With r²SCAN+rVV10, we obtain for an unsupported 6-cation-layer HfO2 (110) slab cleaved from the tetragonal P42/nmc phase (indexed on a 3.6 × 3.6 × 5.2 Å cell, with 1 H2O taken up on each face per 26 Å² cell) (remark: not checked against measurements; it may have no barrier to the lower form; sensitive to the arrangement of H; only metastable) a d_1,2 (cation layers numbered from the higher-E_vac surface) of 2.580 Å, a d_2,3 (cation layers numbered from the higher-E_vac surface) of 2.519 Å, a d_3,4 (cation layers numbered from the higher-E_vac surface) of 2.535 Å, a d_4,5 (cation layers numbered from the higher-E_vac surface) of 2.519 Å and a d_5,6 (cation layers numbered from the higher-E_vac surface) of 2.559 Å.

With r²SCAN+rVV10, we obtain for a substrate-free ZrO2 film 8 cation layers thick, cut parallel to the (011) plane of the monoclinic P21/c crystal (with 3 × (O replaced by 2 F) on each face per 38 Å² cell) (remark: not checked against measurements) a separation of cation layers 1 and 2 (layer 1 outermost, mean of the two faces) of 1.619 Å, a separation of cation layers 2 and 3 (layer 1 outermost, mean of the two faces) of 2.083 Å, a separation of cation layers 3 and 4 (layer 1 outermost, mean of the two faces) of 1.644 Å and a separation of cation layers 4 and 5 (layer 1 outermost, mean of the two faces) of 2.069 Å.

Calculations on a free-standing (110) film of 4 cation layers cut from tetragonal (P42/nmc) Hf0.5Zr0.5O2 (indexed on a 3.6 × 3.6 × 5.2 Å cell, Hf and Zr in alternate planes, with 2 × (O replaced by 2 F) on each face per 26 Å² cell) with r²SCAN+rVV10 (remark: not checked against measurements; the film left that phase as it relaxed, and what it became depends on the search) yield a separation of cation layers 1 and 2 (layer 1 outermost, mean of the two faces) of 2.828 Å and a separation of cation layers 2 and 3 (layer 1 outermost, mean of the two faces) of 2.332 Å.

Calculations on a free-standing (111)-cut slab of CaF₂-type CeO2 (Fm-3m) containing 6 cation planes (bare) with r²SCAN+rVV10 (remark: not checked against measurements) yield a separation of cation layers 1 and 2 (layer 1 outermost, mean of the two faces) of 3.111 Å, a separation of cation layers 2 and 3 (layer 1 outermost, mean of the two faces) of 3.135 Å and a separation of cation layers 3 and 4 (layer 1 outermost, mean of the two faces) of 3.133 Å.

With r²SCAN+rVV10, we obtain for a free-standing (0001) film of 10 cation layers cut from wurtzite (P63mc) AlN (2×2 cell, with 3 × (F⁻ added on the positive face and H⁺ added on the negative face) per 33 Å² cell) (remark: not checked against measurements) a vertical distance from cation layer 1 to cation layer 2, counted from the surface with positive bound charge of 2.494 Å, a vertical distance from cation layer 2 to cation layer 3, counted from the surface with positive bound charge of 2.496 Å, a vertical distance from cation layer 3 to cation layer 4, counted from the surface with positive bound charge of 2.495 Å, a vertical distance from cation layer 4 to cation layer 5, counted from the surface with positive bound charge of 2.494 Å, a vertical distance from cation layer 5 to cation layer 6, counted from the surface with positive bound charge of 2.493 Å and a vertical distance from cation layer 6 to cation layer 7, counted from the surface with positive bound charge of 2.493 Å.

Calculations on a freestanding (11-20)-oriented α-Al2O3 (corundum structure, R-3c) film 6 cation layers thick (indexed on a 4.8 × 4.8 × 13.0 Å cell, with 1 × (O replaced by 2 F) on each face per 36 Å² cell) with r²SCAN+rVV10 (remark: not checked against measurements) yield a separation of cation layers 1 and 2 (layer 1 outermost, mean of the two faces) of 2.366 Å, a separation of cation layers 2 and 3 (layer 1 outermost, mean of the two faces) of 2.374 Å and a separation of cation layers 3 and 4 (layer 1 outermost, mean of the two faces) of 2.375 Å.

With r²SCAN+rVV10, we obtain for a self-standing TiO2(001) film of 6 cationic layers derived from the bulk brookite structure (indexed on a 9.2 × 5.4 × 5.1 Å cell, with 5 HF taken up on each face per 50 Å² cell) (remark: not checked against measurements) a separation of cation layers 1 and 2 (layer 1 outermost, mean of the two faces) of 2.568 Å, a separation of cation layers 2 and 3 (layer 1 outermost, mean of the two faces) of 2.567 Å and a separation of cation layers 3 and 4 (layer 1 outermost, mean of the two faces) of 2.568 Å.

Calculations on a wurtzite ZnO (0001) slab model (space group P63mc, 3 cation layers, no substrate) (2×2 cell, with 2 × (F⁻ added on the positive face and H⁺ added on the negative face) per 36 Å² cell) with r²SCAN+rVV10 (remark: not checked against measurements) yield a vertical distance from cation layer 1 to cation layer 2, counted from the surface with positive bound charge of 2.600 Å and a vertical distance from cation layer 2 to cation layer 3, counted from the surface with positive bound charge of 2.608 Å.